Calculated properties

formula, space group, case, theory, remark, result
Ge1 Pb1 Pd1, P2₁3, (100)-oriented surface, RPBE, -, RPBE ΔE_ads(*H) 0.25 eV
NdThCN, P4/nmm, slab: large, RPBE, −0.95 eV on another face, RPBE ΔE_ads(*H) -0.30 eV
IrGe, Pnma, (011) surface, RPBE, -, RPBE ΔE_ads(*H) -0.36 eV; RPBE adsorption energy of OH -0.08 eV; RPBE adsorption energy difference ΔE_H − ΔE_OH -0.28 eV
Cu2V6O15, P-1, (010) surface, RPBE, relaxed again to a volume 23% larger than its try's, RPBE ΔE_ads(*H) -0.24 eV; RPBE ΔE_ads(*S) 0.41 eV; DFT-RPBE ΔΔE_ads(H − S) -0.64 eV
As8 Co1 Fe2 Ni1, P1̄, "(001)-oriented surface, slab: large", RPBE, -, RPBE ΔE_ads(*H) -0.02 eV; RPBE ΔE_ads(*O) 1.08 eV; DFT-RPBE ΔΔE_ads(H − O) -1.10 eV
Ca2 Hf3 O8, P1̄, (201)-oriented surface, RPBE, -, RPBE ΔE_ads(*H) 0.78 eV
Mo1 O4 Ta1, Pbcn, (001)-oriented surface, RPBE, -, RPBE ΔE_ads(*H) 0.26 eV
C54 TiGe₂, -, "(311)-oriented surface, slab: large", RPBE, -, RPBE ΔE_ads(*H) 0.05 eV; RPBE ΔE_ads(*N) -0.59 eV; DFT-RPBE ΔΔE_ads(H − N) 0.64 eV
Mn1 Sn2, I4/mcm, "(110)-oriented surface, slab: large", RPBE, -, RPBE ΔE_ads(*H) -0.20 eV; RPBE ΔE_ads(*Cl) -0.89 eV; DFT-RPBE ΔΔE_ads(H − Cl) 0.69 eV
Ir5Pd2, R-3m, (0001) surface, RPBE, -, RPBE ΔE_ads(*H) -0.22 eV
Au1 Ge1 Ni6, P4/mmm, "(112)-oriented surface, slab: large", RPBE, -, RPBE ΔE_ads(*H) -0.53 eV; RPBE ΔE_ads(*Cl) -0.94 eV; DFT-RPBE ΔΔE_ads(H − Cl) 0.41 eV
NiBe3, Pmma, (100) surface, RPBE, -, RPBE ΔE_ads(*H) -0.55 eV
Co2 P1, Fm3̄m, (110)-oriented surface, RPBE, -, RPBE ΔE_ads(*H) -0.49 eV; RPBE adsorption energy of OH -0.51 eV; RPBE adsorption energy difference ΔE_H − ΔE_OH 0.02 eV
Li1 Pd2 Sc1 Te2, I4̄2d, (101)-oriented surface, RPBE, -, RPBE ΔE_ads(*H) -0.04 eV
As5 Co2 Mn3, P6₃/mmc, "(112̄0)-oriented surface, slab: large", RPBE, -, RPBE ΔE_ads(*H) -0.16 eV; RPBE ΔE_ads(*S) -0.76 eV; DFT-RPBE ΔΔE_ads(H − S) 0.59 eV
Zr3AlO, Cmcm, (130) surface, RPBE, -, RPBE ΔE_ads(*H) -1.13 eV